a 5-layer stack of WS2 in AbA BcB CaC BcB CaC stacking, sites lettered from the bottom, anions in capitals by optB86b-vdW (remark: not checked against measurements) -> VBM energy with the top-side vacuum level set to zero -5.358 eV, conduction band edge with respect to the vacuum level above the slab -4.250 eV
5-layer MoSe2 slab with the stacking sequence AbA BcB AbA BcB AbA, stacking written from the bottom layer up, anion sites capitalized by HSE06 on r2SCAN+rVV10 geometries (remark: not checked against measurements) -> VBM at Γ relative to the vacuum level above -5.399 eV, fraction of the VBM state localized on layer 1 from the bottom 6 %, fraction of the VBM state localized on layer 2 from the bottom 27 %, fraction of the VBM state localized on layer 3 from the bottom 36 %, fraction of the VBM state localized on layer 4 from the bottom 27 %, fraction of the VBM state localized on layer 5 from the bottom 6 %
NbOI2-type NbOCl2 monolayer, at +2% strain along the halogen-bridged axis with the other axis held, relaxed from a polar start by LDA (remark: not checked against measurements) -> VBM energy with the top-side vacuum level set to zero -6.122 eV, conduction band edge with respect to the vacuum level above the slab -5.491 eV
a 3-layer stack of WSi2N4 in AbBcBbA BcCaCcB CbBaBbC stacking, sites lettered from the bottom, anions in capitals by HSE06 on r2SCAN+rVV10 geometries (remark: not checked against measurements) -> VBM at Γ relative to the vacuum level above -5.420 eV, fraction of the VBM state localized on layer 1 from the bottom 88 %, fraction of the VBM state localized on layer 2 from the bottom 11 %, fraction of the VBM state localized on layer 3 from the bottom 1 %, CBM at K vs. vacuum (top surface) -2.826 eV, layer-projected weight of the conduction band minimum (CBM) on layer 1 from the bottom 0.00 %
CuInP2S6 single layer adopting the CuInP2S6-type lattice, ε_xx = ε_yy = +1%, relaxed from a polar configuration, dipole along +z by r2SCAN+rVV10 (remark: not checked against measurements) -> VBM at Γ relative to the vacuum level above -6.058 eV, CBM at Γ vs. vacuum (top surface) -4.066 eV
an SnS-type monolayer of SnTe, at -2% biaxial strain, relaxed from a polar start by HSE06 on r2SCAN+rVV10 geometries (remark: not checked against measurements) -> valence band maximum relative to the vacuum above (at 0.83 of the way from Γ to X) -3.976 eV, CBM at 0.83 of Γ→Y vs. vacuum (top surface) -3.231 eV
AbC BcA-stacked parallel PtS2-on-HfS2 heterobilayer, site letters run upward, cations lowercase and anions uppercase, layers constrained to equal in-plane lattice constants by r2SCAN+rVV10 (remark: not checked against measurements) -> highest valence-band energy minus the top-side vacuum energy, at 0.27 of the way from the Γ point to the K point -6.537 eV, fraction of the VBM state localized on layer 1 from the bottom 19 %, fraction of the VBM state localized on layer 2 from the bottom 81 %, vacuum-aligned CBM at M (top-side vacuum reference) -5.217 eV, layer-projected weight of the conduction band minimum (CBM) on layer 1 from the bottom 99 %, layer-projected weight of the conduction band minimum (CBM) on layer 2 from the bottom 1 %
an 8-layer stack of WSe2 in AbA BcB CaC AbA BcB CaC AbA BcB stacking, sites lettered from the bottom, anions in capitals by rev-vdW-DF2 (remark: not checked against measurements) -> VBM energy with the top-side vacuum level set to zero -5.168 eV, conduction band edge with respect to the vacuum level above the slab -4.311 eV
Ga2S3 monolayer (α-In2Se3 prototype), biaxial strain of +1%, optimized from a polar starting geometry, lower metal four-coordinate and upper metal six-coordinate by r2SCAN+rVV10 (remark: not checked against measurements) -> valence band maximum at 0.32 of the way from Γ to M relative to the upper vacuum level -7.220 eV, CBM at Γ vs. vacuum (top surface) -5.048 eV
single layer of SnS-type SnS, +2% in-plane biaxial strain, relaxed starting from a polar phase by r2SCAN (remark: not checked against measurements) -> VBM energy with the top-side vacuum level set to zero -5.110 eV, conduction band edge with respect to the vacuum level above the slab -3.059 eV
monolayer GaSe-type GaTe on a polar monolayer of α-In2Se3, 1×1 on 1×1 cells, the polar layer strained to fit, the polar layer's dipole away from GaSe-type GaTe, which lies on its sixfold side by rev-vdW-DF2 with spin-orbit coupling (remark: not checked against measurements) -> highest valence-band energy minus the top-side vacuum energy, at 0.23 of the way from the Γ point to the K point -5.227 eV, fraction of the VBM state localized on layer 1 from the bottom 20 %, fraction of the VBM state localized on layer 2 from the bottom 80 %, CBM at Γ vs. vacuum (top surface) -5.062 eV, layer-projected weight of the conduction band minimum (CBM) on layer 1 from the bottom 59 %, layer-projected weight of the conduction band minimum (CBM) on layer 2 from the bottom 41 %
AlTe/α-In2Se3 heterostructure (GaSe-type monolayer on polar monolayer), 1×1 on 1×1 cells, the polar layer strained to fit, the polar layer's dipole away from GaSe-type AlTe, which lies on its sixfold side by r2SCAN+rVV10 (remark: not checked against measurements) -> highest valence-band energy minus the top-side vacuum energy, at 0.27 of the way from the Γ point to the K point -5.448 eV, fraction of the VBM state localized on layer 1 from the bottom 12 %, fraction of the VBM state localized on layer 2 from the bottom 88 %, CBM at Γ vs. vacuum (top surface) -5.145 eV, layer-projected weight of the conduction band minimum (CBM) on layer 1 from the bottom 80 %, layer-projected weight of the conduction band minimum (CBM) on layer 2 from the bottom 20 %
a parallel bilayer of PtSe2 on SnS2 in AbC BcA stacking, sites lettered from the bottom, anions in capitals, strained to a common lattice by LDA (remark: not checked against measurements) -> VBM energy with the top-side vacuum level set to zero -5.756 eV, conduction band edge with respect to the vacuum level above the slab -5.384 eV
a parallel bilayer of MoS2 in AbA BcB stacking, at +4% biaxial strain, sites lettered from the bottom, anions in capitals by rev-vdW-DF2 with spin-orbit coupling (remark: not checked against measurements) -> VBM at Γ relative to the vacuum level above -5.530 eV, fraction of the VBM state localized on layer 1 from the bottom 45 %, fraction of the VBM state localized on layer 2 from the bottom 55 %, CBM at K vs. vacuum (top surface) -5.096 eV, layer-projected weight of the conduction band minimum (CBM) on layer 1 from the bottom 100 %, layer-projected weight of the conduction band minimum (CBM) on layer 2 from the bottom 0.00 %
monolayer MoSe2 on a polar monolayer of CuBiP2Se6, 2×2 on 1×1 cells, the polar layer strained to fit, the polar layer's dipole towards MoSe2, which lies on its side with the Cu by r2SCAN+rVV10 (remark: not checked against measurements) -> valence band maximum relative to the vacuum above (at K in the supercell's folded zone) -5.582 eV, fraction of the VBM state localized on layer 1 from the bottom 0.00 %, fraction of the VBM state localized on layer 2 from the bottom 100 %, conduction-band minimum (CBM) at Γ in the folded zone, measured from the upper vacuum level -4.041 eV, layer-projected weight of the conduction band minimum (CBM) on layer 1 from the bottom 96 %, layer-projected weight of the conduction band minimum (CBM) on layer 2 from the bottom 4 %
SnS-type SnSe monolayer, +2% in-plane biaxial strain, relaxed starting from a polar phase by PBEsol with spin-orbit coupling (remark: not checked against measurements) -> valence band maximum relative to the vacuum above (at 0.80 of the way from Γ to X) -4.441 eV, conduction band minimum relative to the vacuum above (at 0.80 of the way from Γ to X) -3.644 eV
monolayer PtS2 supported on a monolayer of polar α-phase In2Se3, 2×2/√3×√3 stacking, 30° rotation, mismatch taken up by the polar layer, its dipole and fourfold-coordinated side facing PtS2 by r2SCAN+rVV10 (remark: not checked against measurements) -> valence band maximum relative to the vacuum above (at 0.50 of the way from Γ to K in the supercell's folded zone) -5.522 eV, fraction of the VBM state localized on layer 1 from the bottom 100 %, fraction of the VBM state localized on layer 2 from the bottom 0.00 %, conduction band minimum relative to the vacuum above (at 0.92 of the way from Γ to M in the supercell's folded zone) -4.639 eV, layer-projected weight of the conduction band minimum (CBM) on layer 1 from the bottom 2 %, layer-projected weight of the conduction band minimum (CBM) on layer 2 from the bottom 98 %
double-layer α-In2Se3 with an AcBbA lower layer (4-fold side up) and a BcCaB upper layer (4-fold side down), in-plane lattice strained -4% along both axes, site letters run upward, cations lowercase and anions uppercase by LDA (remark: not checked against measurements; a layer's own planes slip at some shifts, so it may keep its form only by symmetry) -> VBM energy with the top-side vacuum level set to zero -6.137 eV, conduction band edge with respect to the vacuum level above the slab -5.719 eV
vdW heterobilayer with MoSe2 as the bottom layer and H-WSTe as the top layer (S-W-Te, S at the interface) in AbA CbC registry, site letters run upward, cations lowercase and anions uppercase, layers constrained to equal in-plane lattice constants by optB86b-vdW (remark: not checked against measurements) -> VBM energy with the top-side vacuum level set to zero -3.871 eV, conduction band edge with respect to the vacuum level above the slab -3.225 eV
parallel-stacked SnSe2 (top)/GaSe (bottom) bilayer in the AbbA BcA configuration, site letters run upward, cations lowercase and anions uppercase, layers constrained to equal in-plane lattice constants by LDA (remark: not checked against measurements) -> VBM energy with the top-side vacuum level set to zero -5.867 eV, conduction band edge with respect to the vacuum level above the slab -5.374 eV
parallel-stacked bilayer InSe in the AbbA BccB configuration, in-plane lattice strained -1% along both axes, site letters run upward, cations lowercase and anions uppercase by r2SCAN+rVV10 (remark: not checked against measurements) -> highest valence-band energy minus the top-side vacuum energy, at 0.19 of the way from the Γ point to the K point -6.005 eV, fraction of the VBM state localized on layer 1 from the bottom 50 %, fraction of the VBM state localized on layer 2 from the bottom 50 %, CBM at Γ vs. vacuum (top surface) -4.296 eV, layer-projected weight of the conduction band minimum (CBM) on layer 1 from the bottom 49 %, layer-projected weight of the conduction band minimum (CBM) on layer 2 from the bottom 51 %
parallel-stacked bilayer SnSe2 in the AbC BcA configuration, stacking written from the bottom layer up, anion sites capitalized by rev-vdW-DF2 with spin-orbit coupling (remark: not checked against measurements) -> VBM at Γ relative to the vacuum level above -6.063 eV, fraction of the VBM state localized on layer 1 from the bottom 50 %, fraction of the VBM state localized on layer 2 from the bottom 50 %, vacuum-aligned CBM at M (top-side vacuum reference) -5.696 eV, layer-projected weight of the conduction band minimum (CBM) on layer 1 from the bottom 50 %, layer-projected weight of the conduction band minimum (CBM) on layer 2 from the bottom 50 %
a 4-layer stack of BN in Ab Bc Cb Ac stacking, sites lettered from the bottom, anions in capitals by HSE06 on r2SCAN+rVV10 geometries (remark: not checked against measurements) -> valence band edge E_v(K) relative to the vacuum above the top surface -6.624 eV, fraction of the VBM state localized on layer 1 from the bottom 50 %, fraction of the VBM state localized on layer 2 from the bottom 0.00 %, fraction of the VBM state localized on layer 3 from the bottom 0.00 %, fraction of the VBM state localized on layer 4 from the bottom 50 %, vacuum-aligned CBM at M (top-side vacuum reference) -1.135 eV
parallel bilayer of H-WTe2 on H-MoTe2 in AbA CaC stacking, site letters run upward, cations lowercase and anions uppercase, layers constrained to equal in-plane lattice constants by LDA (remark: not checked against measurements) -> VBM energy with the top-side vacuum level set to zero -4.965 eV, conduction band edge with respect to the vacuum level above the slab -3.910 eV
bilayer of WSSe (S-W-Se from the bottom) on MoSSe (Se-Mo-S from the bottom) in AbA CaC stacking, site letters run upward, cations lowercase and anions uppercase, layers constrained to equal in-plane lattice constants by rev-vdW-DF2 with spin-orbit coupling (remark: not checked against measurements) -> VBM at Γ relative to the vacuum level above -4.735 eV, fraction of the VBM state localized on layer 1 from the bottom 48 %, fraction of the VBM state localized on layer 2 from the bottom 52 %, CBM at 0.55 of Γ→K vs. vacuum (top surface) -3.807 eV, layer-projected weight of the conduction band minimum (CBM) on layer 1 from the bottom 62 %, layer-projected weight of the conduction band minimum (CBM) on layer 2 from the bottom 38 %
3-layer stack of GaSe in AbbA CaaC AccA stacking, stacking written from the bottom layer up, anion sites capitalized by optB86b-vdW (remark: not checked against measurements) -> VBM energy with the top-side vacuum level set to zero -5.483 eV, conduction band edge with respect to the vacuum level above the slab -4.238 eV
antiparallel bilayer of ZrS2 on H-MoTe2 in AbA CbA stacking, site letters run upward, cations lowercase and anions uppercase, layers constrained to equal in-plane lattice constants by r2SCAN+rVV10 (remark: not checked against measurements; rough, as the gap is nearly or fully closed) -> valence band edge E_v(K) relative to the vacuum above the top surface -5.447 eV, fraction of the VBM state localized on layer 1 from the bottom 100 %, fraction of the VBM state localized on layer 2 from the bottom 0.00 %, vacuum-aligned CBM at M (top-side vacuum reference) -5.406 eV, layer-projected weight of the conduction band minimum (CBM) on layer 1 from the bottom 4 %, layer-projected weight of the conduction band minimum (CBM) on layer 2 from the bottom 96 %
MoSSe/MoSe2 heterobilayer with AbA BcB stacking (top layer Se-Mo-S from the bottom up), site letters run upward, cations lowercase and anions uppercase, layers constrained to equal in-plane lattice constants by optB86b-vdW (remark: not checked against measurements) -> VBM energy with the top-side vacuum level set to zero -6.027 eV, conduction band edge with respect to the vacuum level above the slab -4.843 eV
0°-aligned H-MoTe2 homobilayer with the top layer's anions over the bottom layer's cations (AbA BcB), in-plane lattice strained +4% along both axes, site letters run upward, cations lowercase and anions uppercase by r2SCAN+rVV10 (remark: not checked against measurements) -> VBM at Γ relative to the vacuum level above -4.860 eV, fraction of the VBM state localized on layer 1 from the bottom 46 %, fraction of the VBM state localized on layer 2 from the bottom 54 %, CBM at K vs. vacuum (top surface) -4.459 eV, layer-projected weight of the conduction band minimum (CBM) on layer 1 from the bottom 100 %, layer-projected weight of the conduction band minimum (CBM) on layer 2 from the bottom 0.00 %
a stack of MoS2, MoS2 and WS2 (bottom to top) in AbA BcB CaC stacking, sites lettered from the bottom, anions in capitals, strained to a common lattice by r2SCAN+rVV10 (remark: not checked against measurements) -> VBM at Γ relative to the vacuum level above -5.555 eV, fraction of the VBM state localized on layer 1 from the bottom 10 %, fraction of the VBM state localized on layer 2 from the bottom 49 %, fraction of the VBM state localized on layer 3 from the bottom 41 %, CBM at K vs. vacuum (top surface) -4.464 eV, layer-projected weight of the conduction band minimum (CBM) on layer 1 from the bottom 100 %
bilayer of α-In2Se3-type Ga2Se3 (fourfold side down) on α-In2Se3-type Ga2Se3 (fourfold side up) in AcBbA CbBaC stacking, stacking written from the bottom layer up, anion sites capitalized by r2SCAN+rVV10 (remark: not checked against measurements) -> valence band maximum at 0.32 of the way from Γ to M relative to the upper vacuum level -6.366 eV, fraction of the VBM state localized on layer 1 from the bottom 50 %, fraction of the VBM state localized on layer 2 from the bottom 50 %, CBM at Γ vs. vacuum (top surface) -5.117 eV, layer-projected weight of the conduction band minimum (CBM) on layer 1 from the bottom 50 %, layer-projected weight of the conduction band minimum (CBM) on layer 2 from the bottom 50 %
a bilayer of α-In2Se3-type In2S3 (fourfold side up) on α-In2Se3-type In2S3 (fourfold side down) in AbBcA CaBbC stacking, sites lettered from the bottom, anions in capitals by LDA (remark: not checked against measurements) -> VBM energy with the top-side vacuum level set to zero -5.526 eV, conduction band edge with respect to the vacuum level above the slab -4.615 eV